Computed values

crystal  space group  case  theory  remark  result
planar-constrained hexagonal h-AlN with 41.7% of the cations replaced by Cr  -  zero pressure, one Al$_{28}$Cr$_{20}$N$_{48}$ SQS  HSE06 on r²SCAN+rVV10 geometries  this method missed its lab check; an electronic state is unsure; a structure has almost no gap, so the k-mesh may be too coarse  calculated energy gap (counting any defect levels) 1.11 eV
isolated slab with 6 metal-atom layers built from bulk P21/c Hf$_{0.5}$Zr$_{0.5}$O$_{2}$ in the (010) orientation  -  alternating Hf and Zr planes, 1 × (2 N substituted for 3 O) per 27 Å² cell on each surface  r²SCAN+rVV10  not checked against measurements  mean bond length of N bound to 4 cations (inside the film) 2.13 Å; mean Bader charge of N bound to 4 cations (inside the film) -1.55 e
diamond cubic Si  Fd-3m  Zn on Si's site next to interstitial H, net spin 1 μB at charge 0 and 0 μB at charge -1  HISS  such values missed their lab check  emission linewidth at 0 K for electron capture by the 0 charge state 0.18 eV; FWHM at 0 K of the luminescence from hole capture by a centre of charge -1 0.14 eV
O⁻ + MoOI$_{2}$⁺ ion-pair channel of gas-phase MoO$_{2}$I$_{2}$ under electron impact  -  -  r²SCAN-D4//ωB97X-D3(BJ)  not checked against measurements  thermochemical threshold at 0 K 13.23 eV
alpha-germanium telluride  -  gold interstitial, chemical potentials referenced to the elemental phases  r²SCAN+rVV10 with HSE06 band edges  a lower state may be missing; not checked against measurements  formation energy for E$_{F}$ in the middle of the band gap 1.35 eV; energetically most favorable charge state, Fermi level halfway between VBM and CBM 1 e
the gas-phase ion-pair formation e⁻ + Pt(MeCp)Me → PtMe⁻ + MeCp⁺ + e⁻  -  -  B2GP-PLYP-D3(BJ)//ωB97X-D3(BJ)  not checked against measurements; a ground state's spin is unsure  thermochemical threshold at 0 K 9.03 eV
bare, unpassivated (110) RuAl  -  Si atom (in SiH; bonded to H, and to 2 Ru of the surface) of reacted SiH2 (split into SiH (on Ru) and H (on Ru)), coverage 1.00 × 10¹⁴ cm⁻²  PBEsol ΔSCF on r²SCAN+rVV10 geometries  its lab check passed, but had no case like this; other products may be lower  Si 2p3/2 core-level binding energy (CLBE, Fermi-level reference, aligned to one measured peak) 99.34 eV
decomposition of chemisorbed or physisorbed Hf(NH$_{2}$)Br to surface-bound Hf(NH)Br and H on Hf/N-terminated HfN(100)  -  -  harmonic transition-state theory on optB88-vdW//rev-vdW-DF2  the same calculation in rev-vdW-DF2 missed its lab check on barriers; the program warned about an electronic state; the barrier may be too low, as DFT didn't follow the whole path  log10 of the forward rate constant in s⁻¹ at 200 °C 5.7; log10 of the forward rate constant in s⁻¹ at 300 °C 6.9; log10 of the forward rate constant in s⁻¹ at 400 °C 7.8; log10 of the reverse reaction rate per site in s⁻¹ at unit coverages and 300 °C 1.4
gas-phase reaction ZnBr2 → ZnBr + Br  -  -  RPBE//PBE0-D3(BJ)  -  ΔH_298K of reaction 336.7 kJ mol⁻¹
F in place of one Al atom in the top plane of the Al/Co-terminated CoAl(110) surface  -  F relaxes off the site  rev-vdW-DF2  -  vertical offset of F above the highest atoms of the clean substrate 1.23 Å; displacement Δr of F from its nominal lattice site 2.22 Å; shortest F–Al distance 1.79 Å; shortest F–Co distance 2.02 Å; Bader charge on F -0.82 e; max. host atom displacement 0.12 Å
low-density non-crystalline SiO$_{2}$  -  one N2 molecule, at one supercell's bottleneck, ringed by 8 Si and 8 O atoms and centred 2.76 Å from the nearest atom of the empty host, with a closest N–O contact of 2.84 Å  r²SCAN+rVV10  the glass is a bond-switching model; one of the path's saddles is unconfirmed, so the barrier may be too low; the top is approximate, as no saddle converged  jump length across the barrier 4.8 Å; maximum net displacement of a glass atom in the jump over the barrier 0.0 Å; single-jump E$_{a}$ from the less stable side (coarser settings) 0.20 eV; barrier height of that single hop above the lower of its two minima, at coarser numerical settings 0.20 eV
neutral I atom interacting with a neutral Hg atom in vacuum  -  lowest state identified, atoms colliding head-on, vs. initial relative kinetic energy  scalar-relativistic ωB97M-V  not checked against measurements  minimum interatomic separation R$_{min}$ in a collision at 1000 eV 0.780 Å; minimum interatomic separation R$_{min}$ in a collision at 3000 eV 0.573 Å